Relaxed structures from a DFT study of an O vacancy near the interface of nitrided SiO2 on Si0.75Ge0.25(110) strained to Si

They can include metastable forms and reference structures, such as a clean host or a free molecule. Learned potentials proposed many of the starting structures, and made any amorphous part.

A periodic cell (Ge24H4N8O67Si131, charge +1, net moment 1 μB), relaxed in r2SCAN:
234
Lattice="10.8886 0 0 0 11.5491 0 -0.7137 -0.4219 31.6983" pbc="T T T"
Si 1.352 7.772 0.501
Si 2.524 5.637 0.672
Si 7.765 1.763 0.859
Si 7.959 5.504 0.915
Si 6.684 7.483 0.899
Si 2.819 9.539 0.865
Si 6.548 11.335 0.915
Si 7.959 9.443 1.015
Si 1.236 11.342 0.979
Si 2.333 1.88 1.069
Si 6.514 3.687 1.142
Si 1.067 3.856 1.091
Ge 10.794 7.602 2.604
Si 9.308 1.777 2.715
Si 3.776 5.718 2.742
Si 9.313 5.694 2.821
Si 3.776 1.743 2.933
Si 10.591 3.751 2.944
Ge 5.303 7.531 2.86
Si 3.952 9.498 2.887
Si 9.34 9.507 2.895
Si 5.222 11.425 2.869
Si 10.713 11.41 2.884
Ge 5.098 3.736 2.997
Si 7.944 1.803 4.683
Si 2.492 5.67 4.726
Si 1.123 7.567 4.717
Si 1.133 3.757 4.801
Si 6.613 3.75 4.835
Si 7.978 5.676 4.778
Ge 2.512 9.49 4.795
Ge 7.965 9.498 4.844
Si 6.578 11.458 4.786
Ge 2.46 1.779 4.888
Si 6.594 7.553 4.855
Si 1.082 11.407 4.854
Ge 9.27 1.789 6.695
Si 3.87 5.659 6.676
Si 9.309 5.696 6.715
Si 10.677 7.593 6.691
Ge 3.896 1.814 6.838
Si 5.272 3.76 6.762
Ge 10.692 3.754 6.769
Si 5.226 7.577 6.761
Si 3.885 9.51 6.764
Si 9.303 9.494 6.816
Si 5.271 11.406 6.76
Si 10.65 11.391 6.774
Si 1.126 7.612 8.648
Ge 1.133 -0.116 8.726
Si 7.933 1.798 8.693
Si 1.143 3.717 8.736
Si 6.58 3.722 8.695
Ge 2.516 5.661 8.67
Ge 7.944 5.669 8.675
Si 6.55 7.612 8.714
Si 2.53 9.486 8.69
Si 7.951 9.498 8.743
Si 6.597 11.424 8.709
Si 2.512 1.82 8.782
Si 9.287 1.804 10.632
Si 3.862 5.7 10.649
Si -0.181 7.629 10.625
Si -0.239 -0.12 10.688
Ge 5.218 -0.13 10.687
Si 3.817 1.812 10.723
Si -0.199 3.688 10.654
Ge 5.218 3.735 10.657
Ge 9.349 5.672 10.663
Si 5.222 7.594 10.657
Si 3.827 9.483 10.653
Si 9.302 9.514 10.678
Si 1.135 -0.118 12.603
Si 7.935 1.804 12.566
Si 1.126 3.702 12.588
Si 6.573 3.708 12.609
Ge 2.478 5.672 12.605
Ge 7.927 5.666 12.648
Si 1.105 7.637 12.598
Si 6.53 7.602 12.605
Si 2.506 9.519 12.598
Si 6.574 -0.085 12.673
Si 2.503 1.784 12.676
Ge 7.951 9.505 12.666
Ge 9.261 1.83 14.547
Si 5.206 3.678 14.507
Si -0.241 3.763 14.484
Si -0.224 7.594 14.549
Si 3.885 9.566 14.513
Ge -0.208 -0.148 14.582
Si 3.844 1.774 14.637
Ge 3.887 5.663 14.617
Si 9.313 5.683 14.592
Si 5.233 7.638 14.553
Si 5.275 -0.112 14.651
Si 9.285 9.488 14.665
Si 1.102 3.748 16.371
Si 6.481 3.725 16.433
Ge 1.276 7.632 16.411
Si 2.584 9.606 16.446
Si 2.415 1.825 16.538
Ge 7.874 5.657 16.522
Si 6.587 7.656 16.469
Si 1.098 -0.119 16.575
Ge 7.886 1.809 16.567
Si 2.508 5.609 16.576
Si 6.569 -0.187 16.675
Si 8.031 9.501 16.674
Si -0.206 3.763 18.278
Si 9.416 5.713 18.317
Si 5.172 7.546 18.314
Si 5.175 3.783 18.358
Si -0.024 7.519 18.355
Si 3.798 9.425 18.448
Si 3.745 1.821 18.466
Si 9.309 1.863 18.469
Si -0.244 -0.059 18.553
Si 5.081 -0.075 18.557
Si 3.787 5.673 18.557
Si 9.473 9.4 18.623
O 0.934 3.971 19.465
O 6.393 3.978 19.49
O 2.664 9.012 19.587
H 8.476 1.913 19.702
O 6.083 7.555 19.681
O 0.726 0.261 19.841
O 9.084 5.944 19.939
N 0.693 7.085 19.939
O 8.66 9.064 20.016
O 5.652 0.424 20.073
N 3.183 1.423 20.125
Si 1.853 8.123 20.696
Si 1.687 1.058 20.864
Si 10.327 6.346 20.949
Si 3.53 5.723 20.981
Si 4.651 1.311 21.051
Si 1.083 3.935 21.085
Si 6.063 4.049 21.089
O 5 2.868 21.317
Si 6.009 7.164 21.25
O 2.576 4.488 21.436
N 5.257 5.58 21.435
O 0.955 2.376 21.498
Si 8.604 8.473 21.534
O 1.104 9.243 21.6
N 2.919 7.192 21.72
N -0.167 4.894 21.795
O 7.503 7.314 21.77
O 7.388 3.583 21.906
O 9.912 7.586 21.915
O 2.018 0.114 22.118
O 5.223 8.323 22.074
O 8.345 9.765 22.439
O 4.703 0.676 22.526
O 8.274 0.917 22.535
Si 1.732 10.213 22.73
Si 3.86 8.109 22.913
Si 7.849 2.441 22.997
O 3.11 9.509 23.208
Si 10.06 4.511 23.363
Si 8.079 11.049 23.361
O 9.23 3.106 23.558
O 9.032 5.667 23.837
Si 5.545 0.785 23.909
O 6.516 2.133 23.935
O 0.713 10.398 23.933
O 6.568 11.071 23.958
O 0.529 4.483 24.256
O 4.246 7.508 24.373
O 9.097 10.902 24.596
O 6.772 6.829 24.693
O 4.441 0.706 25.102
Si 8.187 6.158 25.138
Si -0.302 10.629 25.141
Si 5.346 6.968 25.448
Si 0.952 5.194 25.639
O 0.811 6.829 25.6
O 4.843 5.518 25.903
O 9.062 7.303 25.87
O 0.094 0.409 25.979
H 7.909 5.025 26.028
O 2.413 4.645 26.064
O -0.198 9.311 26.083
Si -0.353 7.722 26.357
Si 4.153 -0.054 26.507
O 4.971 10.125 26.483
O -0.224 4.757 26.669
Si 3.853 4.692 26.839
O 5.554 7.751 26.866
O 2.625 11.086 26.92
O 4.663 3.297 27.055
Si -0.414 0.807 27.462
O 8.987 0.162 27.597
Si 5.628 9.183 27.607
O 4.755 0.815 27.721
O -0.429 2.388 27.707
O 7.15 9.684 27.834
O -0.248 7.438 27.95
Si -0.171 3.94 28.047
Si 4.857 2.299 28.317
O 3.602 5.331 28.314
Si 1.911 10.744 28.352
O 0.626 0.151 28.526
O 1.505 9.197 28.603
Si 8.212 10.66 28.551
O 1.281 4.182 28.692
O 4.817 9.22 29.046
O 9.62 4.545 29.071
O 6.208 2.294 29.209
Si 0.717 7.882 29.162
O 9.345 9.721 29.22
O 3.637 2.693 29.286
Si 2.339 5.226 29.335
O 1.792 6.728 29.472
O 2.979 11.057 29.546
O 7.449 -0.013 29.678
O 8.618 2.383 29.983
Si 7.276 1.52 30.179
Si 4.018 10.006 30.239
Si 9.141 3.839 30.44
H 2.7 0.969 30.729
N -0.093 8.03 30.695
Si 9.676 9.338 30.749
Si 3.428 3.092 30.836
N 2.652 4.644 30.923
O 8.084 4.795 31.207
O 3.141 9.068 31.247
O 4.997 10.88 31.181
N 2.615 1.726 31.403
O -0.501 3.515 31.394
H 5.066 7.101 31.413
O 8.291 8.923 31.449
O 4.873 3.332 31.498
O -0.574 10.659 31.46

A periodic cell (Ge24H4N8O67Si131, charge +2), relaxed in r2SCAN:
234
Lattice="10.8886 0 0 0 11.5491 0 -0.7137 -0.4219 31.6983" pbc="T T T"
Si 1.352 7.771 0.489
Si 2.526 5.634 0.662
Si 7.769 1.762 0.853
Si 7.954 5.503 0.904
Si 6.677 7.484 0.892
Si 2.819 9.538 0.858
Si 6.547 11.338 0.908
Si 7.955 9.441 1.008
Si 1.231 11.34 0.973
Si 2.326 1.878 1.06
Si 6.514 3.684 1.135
Si 1.063 3.859 1.083
Ge 10.794 7.601 2.593
Si 9.304 1.778 2.71
Si 3.776 5.718 2.735
Si 9.311 5.696 2.81
Si 3.77 1.747 2.925
Si 10.59 3.749 2.938
Ge 5.302 7.53 2.855
Si 3.948 9.501 2.884
Si 9.337 9.508 2.889
Si 5.22 11.424 2.865
Si 10.711 11.408 2.881
Ge 5.099 3.733 2.993
Si 7.944 1.802 4.68
Si 2.493 5.669 4.719
Si 1.119 7.57 4.707
Si 1.129 3.762 4.795
Si 6.61 3.753 4.831
Si 7.978 5.674 4.768
Si 6.592 7.557 4.849
Ge 2.512 9.488 4.792
Ge 7.965 9.497 4.839
Si 6.573 11.462 4.783
Ge 2.459 1.777 4.885
Si 1.079 11.41 4.851
Ge 9.267 1.792 6.692
Si 3.867 5.664 6.671
Si 9.305 5.701 6.708
Si 10.678 7.59 6.684
Ge 3.893 1.819 6.835
Si 5.271 3.759 6.759
Ge 10.691 3.752 6.766
Si 5.227 7.576 6.756
Si 3.882 9.513 6.761
Si 9.301 9.498 6.813
Si 5.271 11.405 6.758
Si 10.652 11.39 6.773
Si 1.123 7.617 8.645
Ge 1.131 -0.112 8.727
Si 7.935 1.796 8.693
Si 1.14 3.723 8.733
Si 6.577 3.726 8.692
Ge 2.517 5.66 8.667
Ge 7.946 5.667 8.671
Si 6.548 7.617 8.712
Si 2.531 9.484 8.689
Si 7.953 9.496 8.741
Si 6.594 11.429 8.707
Si 2.514 1.819 8.781
Si 9.285 1.809 10.632
Si 3.86 5.705 10.647
Si -0.179 7.627 10.625
Si -0.237 -0.121 10.69
Ge 5.22 -0.133 10.688
Si 3.816 1.816 10.724
Si -0.198 3.688 10.653
Ge 5.22 3.733 10.657
Ge 9.345 5.676 10.662
Si 5.225 7.593 10.657
Si 3.824 9.487 10.654
Si 9.3 9.518 10.679
Si 1.133 -0.114 12.606
Si 7.936 1.803 12.569
Si 1.124 3.707 12.588
Si 6.57 3.714 12.612
Ge 2.482 5.67 12.607
Ge 7.931 5.664 12.65
Si 1.105 7.64 12.598
Si 6.531 7.605 12.606
Si 2.507 9.517 12.601
Si 6.573 -0.081 12.675
Si 2.504 1.784 12.679
Ge 7.953 9.504 12.668
Si 5.206 3.676 14.513
Si -0.238 3.761 14.487
Si 3.886 9.568 14.515
Ge -0.206 -0.15 14.586
Si 3.841 1.776 14.64
Ge 9.259 1.834 14.551
Ge 3.884 5.668 14.621
Si 9.311 5.686 14.598
Si -0.22 7.591 14.552
Si 5.237 7.636 14.557
Si 5.277 -0.113 14.655
Si 9.284 9.491 14.669
Si 1.102 3.748 16.375
Si 6.48 3.728 16.437
Ge 1.277 7.634 16.415
Si 2.588 9.604 16.448
Si 2.417 1.821 16.545
Ge 7.877 5.654 16.528
Si 6.587 7.658 16.474
Si 1.096 -0.118 16.579
Ge 7.891 1.807 16.574
Si 2.51 5.604 16.584
Si 6.567 -0.184 16.678
Si 8.035 9.498 16.679
Si -0.202 3.758 18.287
Si 9.417 5.712 18.324
Si 5.174 7.54 18.32
Si 5.18 3.782 18.366
Si -0.018 7.513 18.362
Si 3.743 1.825 18.476
Si 9.309 1.862 18.479
Si 3.796 9.424 18.454
Si -0.241 -0.063 18.56
Si 5.084 -0.078 18.565
Si 3.783 5.673 18.566
Si 9.472 9.396 18.631
O 0.937 3.975 19.468
O 6.396 3.986 19.494
O 2.664 9.004 19.586
H 8.472 1.905 19.709
O 6.081 7.554 19.686
O 0.732 0.26 19.84
O 9.086 5.94 19.943
N 0.694 7.084 19.943
O 8.661 9.052 20.017
O 5.656 0.428 20.072
N 3.186 1.418 20.126
Si 1.855 8.121 20.705
Si 1.689 1.055 20.87
Si 3.532 5.721 20.998
Si 10.327 6.343 20.958
Si 4.655 1.311 21.057
Si 1.084 3.934 21.092
Si 6.068 4.05 21.096
O 5 2.87 21.31
Si 6.009 7.165 21.258
O 2.578 4.483 21.44
N 5.259 5.579 21.44
O 0.956 2.374 21.495
Si 8.605 8.472 21.542
O 1.107 9.245 21.601
N 2.921 7.19 21.726
N -0.167 4.89 21.798
O 7.505 7.311 21.772
O 7.391 3.578 21.908
O 9.914 7.585 21.919
O 2.023 0.111 22.12
O 5.223 8.324 22.076
O 8.345 9.767 22.437
O 4.707 0.676 22.528
O 8.277 0.915 22.539
Si 1.732 10.212 22.736
Si 3.863 8.11 22.922
Si 7.853 2.438 23.004
O 3.11 9.508 23.213
Si 10.061 4.508 23.37
Si 8.08 11.047 23.367
O 9.233 3.104 23.561
O 9.034 5.665 23.838
Si 5.547 0.784 23.915
O 6.518 2.132 23.937
O 0.709 10.401 23.933
O 6.568 11.068 23.96
O 0.536 4.482 24.253
O 4.25 7.505 24.377
O 9.096 10.895 24.602
O 6.777 6.83 24.693
O 4.44 0.706 25.103
Si 8.191 6.159 25.141
Si -0.301 10.629 25.146
Si 5.352 6.965 25.452
Si 0.958 5.196 25.636
O 0.817 6.83 25.595
O 4.85 5.514 25.902
O 9.068 7.307 25.866
O 0.092 0.412 25.979
H 7.913 5.029 26.034
O 2.417 4.646 26.063
O -0.189 9.312 26.088
Si -0.346 7.722 26.353
Si 4.151 -0.056 26.506
O 4.96 10.118 26.48
O -0.221 4.76 26.664
Si 3.857 4.689 26.837
O 5.557 7.747 26.87
O 2.621 11.091 26.921
O 4.664 3.293 27.052
Si -0.416 0.812 27.462
O 8.984 0.167 27.598
Si 5.625 9.182 27.604
O 4.76 0.808 27.721
O -0.43 2.392 27.709
O 7.145 9.691 27.83
O -0.239 7.433 27.946
Si -0.172 3.945 28.041
Si 4.856 2.294 28.311
O 3.605 5.329 28.313
Si 1.907 10.749 28.351
O 0.622 0.153 28.529
Si 8.21 10.662 28.546
O 1.506 9.201 28.608
O 1.278 4.189 28.693
O 4.817 9.221 29.046
O 9.616 4.551 29.064
O 6.205 2.294 29.21
Si 0.722 7.882 29.157
O 9.341 9.718 29.214
O 3.635 2.687 29.281
Si 2.341 5.23 29.33
O 1.8 6.733 29.48
O 2.975 11.062 29.548
O 7.452 -0.015 29.682
O 8.618 2.386 29.984
Si 7.277 1.52 30.169
Si 4.017 10.01 30.233
Si 9.136 3.846 30.43
H 2.687 0.968 30.719
N -0.095 8.028 30.69
Si 9.672 9.334 30.74
Si 3.424 3.088 30.828
N 2.655 4.642 30.919
O 8.075 4.8 31.197
O 3.145 9.072 31.248
O 4.996 10.885 31.178
N 2.607 1.723 31.396
O -0.511 3.529 31.394
H 5.054 7.097 31.411
O 8.29 8.917 31.447
O 4.867 3.32 31.499
O -0.581 10.653 31.46

A periodic cell (Ge24H4N8O67Si131), relaxed in r2SCAN:
234
Lattice="10.8886 0 0 0 11.5491 0 -0.7137 -0.4219 31.6983" pbc="T T T"
Si 1.344 7.775 0.507
Si 2.515 5.642 0.675
Si 7.757 1.767 0.859
Si 7.955 5.506 0.918
Si 6.682 7.486 0.901
Si 2.812 9.541 0.866
Si 6.543 11.335 0.917
Si 7.956 9.447 1.018
Si 1.234 11.347 0.98
Si 2.333 1.884 1.073
Si 6.508 3.691 1.141
Si 1.062 3.856 1.093
Ge 10.788 7.605 2.609
Si 9.306 1.778 2.715
Si 3.771 5.721 2.743
Si 9.308 5.694 2.824
Si 3.775 1.743 2.933
Si 10.586 3.755 2.944
Ge 5.298 7.534 2.861
Si 3.949 9.499 2.885
Si 9.337 9.509 2.896
Si 5.218 11.428 2.868
Si 10.709 11.414 2.884
Ge 5.093 3.741 2.996
Si 7.939 1.807 4.682
Si 2.487 5.674 4.729
Si 1.122 7.568 4.722
Si 1.132 3.756 4.802
Si 6.611 3.752 4.835
Si 7.973 5.681 4.783
Ge 2.508 9.495 4.795
Ge 7.959 9.502 4.846
Si 6.577 11.458 4.785
Ge 2.457 1.783 4.888
Si 6.591 7.552 4.856
Si 1.081 11.408 4.853
Ge 9.269 1.79 6.694
Si 3.87 5.659 6.677
Si 9.309 5.696 6.717
Si 10.671 7.599 6.694
Ge 3.896 1.814 6.838
Si 5.27 3.764 6.762
Ge 10.688 3.761 6.768
Si 5.22 7.583 6.761
Si 3.885 9.51 6.763
Si 9.301 9.495 6.815
Si 5.268 11.411 6.759
Si 10.645 11.397 6.771
Si 1.127 7.612 8.646
Si 7.928 1.803 8.69
Si 1.144 3.716 8.735
Si 6.579 3.721 8.696
Ge 2.511 5.667 8.669
Ge 7.94 5.675 8.676
Si 6.549 7.611 8.713
Si 2.526 9.492 8.688
Si 7.946 9.504 8.741
Ge 1.133 11.432 8.722
Si 6.597 11.424 8.706
Si 2.507 1.826 8.778
Si 9.287 1.804 10.628
Si -0.203 3.694 10.65
Si 3.861 5.699 10.646
Si -0.186 7.636 10.621
Si 3.827 9.483 10.648
Ge 5.213 -0.122 10.681
Si 10.645 -0.113 10.682
Si 3.817 1.811 10.716
Ge 5.212 3.742 10.653
Ge 9.35 5.672 10.661
Si 5.215 7.601 10.652
Si 9.302 9.514 10.672
Si 1.134 -0.118 12.595
Si 7.93 1.81 12.559
Si 1.125 3.702 12.584
Si 6.574 3.706 12.601
Ge 2.47 5.68 12.599
Ge 7.92 5.674 12.641
Si 1.102 7.638 12.593
Si 6.527 7.603 12.599
Si 2.501 9.525 12.59
Si 6.574 -0.086 12.665
Si 2.498 1.79 12.669
Ge 7.946 9.512 12.66
Ge 9.261 1.829 14.538
Si 5.203 3.686 14.497
Si -0.248 3.77 14.475
Si -0.233 7.603 14.541
Si 5.224 7.646 14.543
Si 3.88 9.568 14.506
Ge -0.213 -0.141 14.573
Si 5.269 -0.107 14.642
Si 3.844 1.776 14.628
Ge 3.886 5.662 14.606
Si 9.312 5.684 14.581
Si 9.283 9.489 14.657
Si 6.479 3.726 16.424
Si 1.098 3.751 16.361
Ge 1.27 7.632 16.404
Si 2.577 9.611 16.441
Si 2.408 1.833 16.524
Ge 7.868 5.662 16.51
Si 6.582 7.657 16.458
Si 1.097 -0.117 16.566
Ge 7.878 1.815 16.555
Si 2.502 5.617 16.562
Si 6.566 -0.187 16.666
Si 8.024 9.507 16.665
Si -0.215 3.77 18.265
Si 5.166 3.787 18.345
Si 9.409 5.716 18.306
Si -0.036 7.527 18.342
Si 5.167 7.554 18.303
Si 3.795 9.428 18.439
Si -0.251 -0.052 18.54
Si 5.073 -0.069 18.544
Si 3.742 1.823 18.451
Si 9.305 1.868 18.456
Si 3.787 5.676 18.543
Si 9.467 9.406 18.612
O 0.927 3.969 19.458
O 6.385 3.973 19.484
O 2.658 9.02 19.583
H 8.475 1.923 19.691
O 6.083 7.554 19.671
O 0.717 0.266 19.836
O 9.075 5.95 19.933
N 0.686 7.087 19.93
O 8.654 9.077 20.013
O 5.643 0.425 20.068
N 3.175 1.432 20.117
Si 1.844 8.126 20.683
Si 1.68 1.064 20.853
Si 10.321 6.351 20.936
Si 4.642 1.315 21.039
Si 3.522 5.729 20.961
Si 1.078 3.937 21.074
Si 6.053 4.053 21.078
Si 6.003 7.167 21.238
O 4.996 2.869 21.321
O 2.569 4.495 21.429
N 5.25 5.584 21.428
O 0.951 2.381 21.497
Si 8.599 8.477 21.523
O 1.094 9.244 21.594
N 2.91 7.195 21.711
N -0.172 4.898 21.788
O 7.494 7.323 21.769
O 7.38 3.591 21.902
O 9.903 7.586 21.909
O 2.01 0.118 22.11
O 5.215 8.326 22.063
O 8.346 9.764 22.441
O 4.693 0.679 22.518
O 8.265 0.921 22.526
Si 1.724 10.216 22.717
Si 3.85 8.111 22.898
Si 7.841 2.446 22.986
O 3.101 9.511 23.201
Si 10.053 4.514 23.35
Si 8.073 11.053 23.352
O 9.222 3.109 23.55
O 9.024 5.667 23.83
Si 5.537 0.787 23.897
O 6.511 2.134 23.928
O 0.705 10.403 23.924
O 6.562 11.073 23.949
O 0.517 4.486 24.254
O 4.239 7.515 24.363
O 9.09 10.917 24.591
O 6.763 6.83 24.688
O 4.436 0.708 25.095
Si 8.179 6.158 25.13
Si -0.309 10.634 25.131
Si 5.336 6.974 25.439
Si 0.94 5.196 25.636
O 0.801 6.832 25.599
O 4.829 5.526 25.897
O 9.052 7.303 25.864
O 0.091 0.41 25.974
H 7.9 5.026 26.021
O 2.403 4.647 26.061
O -0.209 9.313 26.07
Si -0.364 7.726 26.353
Si 4.149 -0.049 26.501
O 4.972 10.133 26.482
O -0.233 4.76 26.669
Si 3.843 4.697 26.836
O 5.546 7.757 26.858
O 2.621 11.084 26.913
O 4.657 3.305 27.052
Si -0.418 0.808 27.457
O 8.984 0.161 27.592
Si 5.623 9.186 27.605
O 4.744 0.824 27.714
O -0.436 2.389 27.7
O 7.148 9.684 27.832
O -0.263 7.448 27.946
Si -0.178 3.941 28.046
Si 4.849 2.306 28.315
O 3.593 5.335 28.311
Si 1.908 10.745 28.347
O 0.626 0.155 28.52
O 1.496 9.199 28.593
Si 8.207 10.663 28.55
O 1.277 4.18 28.685
O 4.811 9.22 29.041
O 9.616 4.545 29.071
O 6.201 2.298 29.203
Si 0.705 7.887 29.16
O 9.342 9.728 29.22
O 3.63 2.7 29.283
Si 2.33 5.228 29.334
O 1.779 6.729 29.456
O 2.977 11.056 29.539
O 7.439 -0.007 29.668
O 8.61 2.386 29.975
Si 7.266 1.524 30.181
Si 4.012 10.004 30.239
Si 9.138 3.837 30.443
H 2.697 0.974 30.727
N -0.099 8.035 30.692
Si 3.422 3.098 30.836
Si 9.672 9.345 30.75
N 2.644 4.649 30.92
O 8.083 4.795 31.208
O 3.129 9.067 31.238
O 4.993 10.878 31.177
N 2.61 1.73 31.4
O -0.502 3.506 31.388
H 5.068 7.107 31.41
O 8.285 8.931 31.445
O 4.869 3.339 31.492
O -0.575 10.665 31.455

A periodic cell (Ge24H4N8O67Si131), relaxed in HSE06:
234
Lattice="10.8886 0 0 0 11.5491 0 -0.7137 -0.4219 31.6983" pbc="T T T"
Si 1.355 7.776 0.521
Si 2.517 5.643 0.687
Si 7.751 1.761 0.87
Si 7.964 5.503 0.928
Si 6.698 7.484 0.918
Si 2.822 9.54 0.883
Si 6.549 11.322 0.933
Si 7.971 9.442 1.042
Si 1.247 11.347 1.004
Si 2.342 1.887 1.078
Si 1.067 3.857 1.103
Si 6.513 3.691 1.157
Ge 10.799 7.603 2.62
Si 9.307 1.777 2.72
Si 3.774 5.722 2.751
Si 9.316 5.693 2.832
Si 3.784 1.744 2.937
Ge 5.308 7.531 2.873
Si 3.959 9.496 2.899
Si 9.351 9.509 2.914
Si 5.223 11.427 2.879
Si 10.715 11.417 2.897
Ge 5.098 3.744 3.014
Si 10.59 3.752 2.954
Si 7.944 1.807 4.686
Si 2.493 5.674 4.736
Si 1.129 7.565 4.732
Si 1.139 3.757 4.806
Si 6.622 3.753 4.846
Si 7.983 5.681 4.789
Ge 2.513 9.495 4.805
Si 6.582 11.459 4.793
Ge 2.464 1.783 4.892
Si 6.6 7.549 4.867
Ge 7.965 9.502 4.857
Si 1.086 11.408 4.863
Ge 9.274 1.789 6.696
Si 3.879 5.658 6.68
Si 9.318 5.698 6.72
Si 10.677 7.6 6.699
Ge 3.906 1.815 6.842
Si 5.279 3.766 6.768
Ge 10.695 3.761 6.772
Si 5.227 7.582 6.768
Si 3.894 9.51 6.768
Si 9.308 9.494 6.823
Si 5.276 11.411 6.764
Si 10.651 11.396 6.777
Si 1.134 7.615 8.647
Si 7.934 1.803 8.69
Si 1.151 3.716 8.738
Si 6.586 3.721 8.699
Ge 2.517 5.668 8.669
Ge 7.946 5.677 8.677
Si 6.555 7.614 8.716
Si 2.534 9.491 8.689
Si 7.952 9.504 8.745
Ge 1.141 11.432 8.725
Si 6.605 11.424 8.709
Si 2.514 1.828 8.781
Si 9.293 1.804 10.624
Si -0.196 3.692 10.65
Si 3.868 5.702 10.645
Si -0.177 7.64 10.619
Si 3.833 9.48 10.647
Si -0.238 -0.113 10.681
Ge 5.217 -0.123 10.68
Si 3.821 1.812 10.717
Ge 5.216 3.743 10.653
Ge 9.36 5.673 10.66
Si 5.221 7.602 10.652
Si 9.309 9.515 10.671
Si 1.143 -0.118 12.59
Si 7.936 1.811 12.55
Si 1.133 3.701 12.581
Si 6.582 3.705 12.598
Ge 2.475 5.683 12.596
Ge 7.928 5.674 12.638
Si 1.107 7.642 12.589
Si 6.533 7.603 12.596
Si 2.507 9.526 12.585
Si 6.58 -0.083 12.662
Si 2.505 1.789 12.666
Ge 7.951 9.513 12.656
Ge 9.267 1.83 14.527
Si 5.21 3.683 14.49
Si -0.239 3.77 14.47
Si -0.228 7.603 14.534
Si 5.231 7.649 14.536
Si 3.889 9.57 14.495
Ge -0.206 -0.142 14.566
Si 5.276 -0.107 14.636
Si 3.853 1.775 14.62
Ge 3.896 5.662 14.6
Si 9.321 5.684 14.576
Si 9.288 9.488 14.65
Si 1.111 3.749 16.353
Si 6.483 3.725 16.417
Ge 1.281 7.633 16.391
Si 6.59 7.659 16.447
Si 2.584 9.615 16.425
Si 2.418 1.832 16.513
Ge 7.881 1.813 16.541
Ge 7.874 5.663 16.501
Si 1.107 -0.115 16.555
Si 2.509 5.614 16.553
Si 6.569 -0.19 16.658
Si 8.029 9.507 16.654
Si -0.207 3.77 18.25
Si 5.168 3.78 18.335
Si 9.427 5.72 18.291
Si -0.022 7.53 18.334
Si 5.167 7.552 18.284
Si 3.747 1.816 18.442
Si 9.314 1.868 18.434
Si 3.799 9.425 18.42
Si 5.073 -0.074 18.534
Si -0.241 -0.047 18.524
Si 3.795 5.673 18.529
Si 9.478 9.409 18.592
O 0.916 3.974 19.455
O 6.385 3.964 19.471
O 2.667 9.014 19.563
H 8.491 1.919 19.671
O 6.068 7.56 19.657
O 0.713 0.279 19.825
O 9.098 5.944 19.915
N 0.698 7.091 19.919
O 8.659 9.083 19.986
O 5.637 0.415 20.058
N 3.177 1.421 20.102
Si 1.86 8.127 20.669
Si 1.682 1.066 20.841
Si 3.529 5.731 20.943
Si 10.332 6.356 20.922
Si 4.641 1.309 21.027
Si 1.081 3.945 21.067
Si 6.049 4.045 21.061
Si 6.005 7.162 21.217
O 4.989 2.865 21.295
O 2.57 4.506 21.412
N 5.254 5.58 21.404
O 0.966 2.388 21.486
Si 8.598 8.482 21.492
O 1.114 9.24 21.584
N 2.928 7.197 21.692
O 7.499 7.324 21.732
N -0.163 4.909 21.788
O 7.368 3.58 21.889
O 9.903 7.596 21.882
O 2.007 0.118 22.097
O 5.23 8.314 22.057
O 8.337 9.771 22.404
O 4.704 0.687 22.511
O 8.274 0.927 22.514
Si 1.741 10.214 22.705
Si 3.864 8.11 22.884
Si 7.843 2.447 22.974
O 3.121 9.512 23.175
Si 10.054 4.522 23.346
Si 8.084 11.053 23.327
O 9.219 3.12 23.529
O 9.025 5.671 23.832
Si 5.55 0.786 23.888
O 6.521 2.131 23.922
O 0.738 10.39 23.924
O 6.578 11.077 23.932
O 0.509 4.485 24.259
O 4.25 7.525 24.352
O 9.114 10.901 24.549
O 6.764 6.82 24.706
O 4.456 0.697 25.09
Si 8.178 6.143 25.136
Si -0.297 10.614 25.113
Si 5.333 6.985 25.441
Si 0.936 5.175 25.648
O 0.797 6.807 25.626
O 4.803 5.55 25.904
O 9.052 7.274 25.886
O 0.092 0.385 25.968
H 7.9 4.997 26.01
O -0.214 9.289 26.043
O 2.399 4.629 26.067
Si -0.367 7.711 26.362
Si 4.167 -0.042 26.506
O 5.028 10.167 26.517
O -0.228 4.723 26.68
Si 3.834 4.711 26.846
O 5.539 7.774 26.854
O 2.65 11.054 26.914
O 4.677 3.341 27.074
Si -0.404 0.78 27.454
O 9.002 0.13 27.597
Si 5.641 9.185 27.627
O 4.718 0.864 27.709
O -0.427 2.358 27.712
O 7.168 9.653 27.875
O -0.268 7.465 27.958
Si -0.175 3.909 28.057
Si 4.854 2.331 28.326
O 3.568 5.349 28.314
Si 1.933 10.724 28.346
O 0.651 0.132 28.504
O 1.515 9.183 28.603
Si 8.222 10.653 28.571
O 1.274 4.159 28.703
O 9.617 4.519 29.076
O 4.82 9.208 29.056
O 6.202 2.294 29.215
Si 0.703 7.886 29.173
O 3.642 2.728 29.298
Si 2.318 5.217 29.346
O 9.355 9.734 29.255
O 1.75 6.709 29.474
O 2.993 11.042 29.543
O 7.449 0.001 29.668
O 8.604 2.388 30.009
Si 7.265 1.522 30.193
Si 4.021 9.992 30.252
Si 9.139 3.837 30.458
H 2.697 0.981 30.728
N -0.088 8.038 30.712
Si 9.686 9.346 30.781
Si 3.425 3.106 30.852
N 2.643 4.652 30.934
O 8.091 4.803 31.218
O 5.006 10.853 31.194
O 3.133 9.067 31.255
N 2.612 1.734 31.402
O -0.504 3.514 31.407
H 5.091 7.113 31.425
O 4.865 3.342 31.518
O 8.302 8.932 31.476
O -0.56 10.662 31.484
